Calculations on CuAuI2 (P-4m2) with HSE06 (remark: doubtful: it includes the strain energy of another functional's geometry) yield a formation energy referenced to the F-43m phases of CuI and AuI of 5.574 meV atom⁻¹.